Task: estimate the DFT (LDA) result for PCl2Br (P1) (on the lattice of AsCl2Br).
Answer: frequency of the lowest Γ-point optical mode (negative values denote imaginary frequencies) 53.26 cm⁻¹

Task: estimate the HSEsol+SOC result for SrIn4Bi2 (C2/m) (on the lattice of BaIn4Bi2).
Answer: theoretical VBM–CBM gap 0.00 eV

Task: estimate the DFT (r2SCAN) result for Sc3Cu2Zn (P4/mmm) (-1% uniaxial strain along [110]).
Answer: frequency of the lowest Γ-point optical mode (negative values denote imaginary frequencies) 102.8 cm⁻¹

Q: What does DFT (r2SCAN) give for Zn4OS3 (P-43m)?
A: The enthalpy of formation is -1.08 eV atom⁻¹.

Q: What does DFT (r2SCAN) give for SrSc2ZrO6 (P-3m1)?
A: The θD^el is 487.8 K.

Task: estimate the DFT-PBEsol result for ZrTi2VGe2 (P4mm).
Answer: near-Fermi-level density of states (DOS, window half-width ≈ 0.2 eV) 0.900 states/eV per atom, Hill-averaged shear modulus GH 53.16 GPa, modulus of elasticity (Hill average) 141.9 GPa, elastic stiffness constant C11 176.3 GPa, elastic stiffness constant C12 142.5 GPa and elastic stiffness constant C13 93.11 GPa

Q: What does DFT (LDA) give for ordered CoSn1.5Si0.5 (Pn-3m)?
A: The near-Fermi-level density of states (DOS, window half-width ≈ 0.4 eV) is 0.501 states/eV per atom, the Hill-averaged shear modulus GH is 39.36 GPa, the modulus of elasticity (Hill average) is 106.9 GPa, the maximum zone-centre phonon frequency ω_max of the modelled cell is 253.8 cm⁻¹, the Poisson's ratio (Voigt–Reuss–Hill average) is 0.358 and the speed of sound (longitudinal, polycrystalline) is 4.665 km s⁻¹.

Task: estimate the SevenNet-l3i5 (machine-learned potential) result for Ti6NbMoC4 (R3m).
Answer: frequency of the lowest Γ-point optical mode (negative values denote imaginary frequencies) 171.8 cm⁻¹

Task: estimate the hybrid DFT (HSE06) result for HfMnAu4 (P4/mmm) (at 16 GPa) (remark: without LO-TO splitting).
Answer: highest Γ-point phonon frequency 214 cm⁻¹

Task: estimate the mTASK result for GeSbO2I (I4mm) (remark: doubtful).
Answer: CBM effective mass 0.33 mₑ

Task: estimate the DFT (r2SCAN) result for HgZn4S5 (I-4) (+0.8% biaxial strain in the (001) plane).
Answer: atomic volume 20.8 Å3/atom

Q: What does SOGGA11 give for LaLuS2 (P4/mmm) (remark: without LO-TO splitting)?
A: The highest Γ-point phonon frequency is 372 cm⁻¹.